Simulation summary

formula & space group & system & method & remark & result \\
\hline
decomposition of surface-bound CHCHCHCC to surface-bound CHCHCH and C2 on silicon-terminated CoSi2(111) & - & - & harmonic transition-state theory on rev-vdW-DF2 & this method missed its lab check on barriers & log10 of the forward rate constant in s⁻¹ at 200 °C 0.9; log10 of the forward rate constant in s⁻¹ at 300 °C 3.1; log10 of the forward rate constant in s⁻¹ at 400 °C 4.6; log10 of the backward rate constant in site⁻¹ s⁻¹ at 300 °C and unit coverages 7.3 \\
β-Si3N4 & - & complex of a substitutional C impurity at the Si site and a N vacancy defect, defect charge 0, S = 1/2, N position (3 × Si, d_avg = 1.73 Å), ~Cs point symmetry & PBEsol on HSE06 geometries & - & total net spin on carbon atoms 0.55 electrons; total net spin on nitrogen atoms 0.29 electrons; total net spin on silicon atoms 0.16 electrons \\
clean GaN(0001)-(2×2) surface with Ga adatoms & - & reaction Al(CH3)3(g) → Al(CH3)2* + CH3* (dissociative adsorption; Al(CH3)2 goes to the Ga rest atom and CH3 to the Ga adatom) at an adatom and the nearest rest atom (bare Ga and bare Ga), 1.05 nm² surface cell & r2SCAN+rVV10 & the saddle covers only a later part of the step & ΔE_ZPE for the forward barrier, measured from the beginning of the path -0.01 eV; ZPE(TS) − ZPE(separated reactants) 0.01 eV \\
gaseous Cu(O2CH) & - & name: (formato)copper & ωB97M-V without VV10//ωB97X-D3(BJ) & - & μ_tot 3.08 D \\
splitting of surface-bound Ta(HF)(NH)F2 into surface-bound Ta(NH)F2 and HF on the nitrogen-terminated (10-11) face of the epsilon phase of TaN & - & - & harmonic transition-state theory on r2SCAN+rVV10//rev-vdW-DF2 & the same calculation in rev-vdW-DF2 missed its lab check on barriers; freeing the products takes more than this barrier; a reactant or product has no intact minimum & log10 of the forward rate constant in s⁻¹ at 200 °C 10.0; log10 of the forward rate constant in s⁻¹ at 300 °C 10.4; log10 of the forward rate constant in s⁻¹ at 400 °C 10.8 \\
CaSi2 & R-3m & 0.2 atomic percent excess silicon & PBEsol + dilute-defect thermodynamics & the same calculation in r2SCAN missed its lab check on diffusion in compounds; a lower path may exist & total effective activation energy Q for diffusion perpendicular to the c axis by the Ca antisite/vacancy defect pair at 300 °C, sum of formation and migration terms 7.12 eV; total effective activation energy Q for diffusion perpendicular to the c axis by the Si antisite/vacancy defect pair at 300 °C, sum of formation and migration terms 0.86 eV \\
gaseous GaMe2(OH2) & - & name: aquadimethylgallium & binary-encounter-Bethe (BEB) theory on Hartree-Fock orbitals with an ωB97M-V threshold & not checked against measurements & total ionisation cross section σ_ion for 8 eV electrons 0.411 Å²; total ionisation cross section σ_ion for 10 eV electrons 0.881 Å²; total ionisation cross section σ_ion for 12 eV electrons 1.48 Å²; total ionisation cross section σ_ion for 15 eV electrons 2.55 Å²; total ionisation cross section σ_ion for 20 eV electrons 5.10 Å²; total ionisation cross section σ_ion for 30 eV electrons 8.61 Å² \\
the reaction AlH(acac)* → AlH* + acac* on Al/Sc-terminated Al3Sc(111) & - & acac: acetylacetonate & RPBE//rev-vdW-DF2 & DFT didn't follow the whole path & activation barrier relative to the adsorbed reactant 1.50 eV \\
reaction NH3* → NH2* + H* on Ru(0001) precovered with 2.9 tmm per nm² & - & 1.02 nm² cell, tmm: trimethylenemethane & harmonic transition-state theory on rev-vdW-DF2 & this method missed its lab check on clean surfaces' barriers & log10 of the forward rate constant in s⁻¹ at 200 °C 4.7; log10 of the forward rate constant in s⁻¹ at 300 °C 6.2; log10 of the forward rate constant in s⁻¹ at 400 °C 7.3; log10 of the backward rate constant in site⁻¹ s⁻¹ at 300 °C and unit coverages 1.2; log₁₀ of the reaction probability per gas-surface collision at 300 °C, without blocking by the layer -8.7 \\
TaNiP & Pnma & r2SCAN cell and atomic positions, with c > a > b & PBEsol + Boltzmann transport with a constant mean free path & the same calculation in r2SCAN missed its lab check & ordinary low-field Hall coefficient RH for B ∥ a at 295 K (negative for electrons) 16.8 ×10⁻¹⁰ m³/C; 295 K ordinary Hall coeff. (low field, B along b, − for electrons, + for holes) 26.4 ×10⁻¹⁰ m³/C; ordinary Hall coefficient R0 in the low-field limit (T = 295 K, H ∥ c, negative for electrons) -14.0 ×10⁻¹⁰ m³/C; direction-averaged ordinary low-field Hall coefficient RH at 295 K (negative for electrons) 9.74 ×10⁻¹⁰ m³/C \\
hydroxylated α-Al2O3(0001), with 15.3 bridging OH per nm² & - & gain peak (mostly the O-H stretch of OH bonded to two Al) in the infrared difference spectrum (after less before, reacting groups only, field normal to the surface, 20 cm-1 line width) of the step O-H* + SiH3(NSi2H6) → O-SiH3* + disilazane, 1.4 nm² cell & r2SCAN+rVV10 & not checked against measurements; the product may have lower forms & IR intensity gain per cell, expressed as a single line of equal peak height 52 km/mol \\
SiF on Si-terminated NbSi2(10-12) & - & - & r2SCAN+rVV10//rev-vdW-DF2 & the same calculation in rev-vdW-DF2 missed its lab check & ΔEf (vs. HF(g), SiH4(g), H2(g)) -1.92 eV \\
CH4(ads) on CoSi(100) with Co/Si termination & - & - & optB88-vdW//rev-vdW-DF2 & the same calculation in rev-vdW-DF2 missed its lab check & Ead (negative = bound) -0.24 eV \\
amorphous Ga2O3 & - & O atom (bonded to 3 Ga; 2.94 Å from the defect) at an O vacancy holding one H (charge +1; as H on metal; the missing O was bonded to 3 Ga; nearest metals Ga at 1.7 Å, Ga at 1.9 Å, Ga at 2.1 Å, Ga at 3.3 Å and Ga at 3.4 Å) & DFT (r2SCAN) & such values missed their lab check; a learned potential made the glass & ¹⁷O quadrupole coupling constant (C_Q) 4.82 MHz; quadrupolar asymmetry parameter ηQ 0.42 \\
4H-SiC & P63mc & complex of a substitutional Sc impurity at the Si site and a C self-interstitial, 4H polytype, charge -2, Cs symmetry, atom: the defect's C, with 1 C, 2 Si and 1 Sc as neighbours & DFT (r2SCAN) & - & maximum eigenvalue of the atom's 3×3 on-site Hessian block (all other atoms frozen) 62.5 eV/Å²; self-force constant along the middle principal axis with the rest of the lattice frozen 19.8 eV/Å²; minimum principal value of the onsite force-constant tensor Φii (all other atoms clamped) 14.7 eV/Å² \\
substitutional chlorine impurity (Cl_O) in amorphous In-Ga-Zn-O of composition In:Ga:Zn = 2:3:1 & - & original O-site coordination: 1 Ga + 2 In at 1.83, 2.01 and 2.33 Å, respectively & DFT (r2SCAN) & a learned potential made the glass; not checked against measurements; one site in one model & reaction energy Er for occupying the vacant O site from ½Cl2 (charge state going from 0 to +1, electron chemical potential at the CBM, negative if downhill) -0.77 eV; reaction energy Er for occupying the vacant O site from ½Cl2 (charge state going from +2 to +1, electron chemical potential at the CBM, negative if downhill) -2.23 eV \\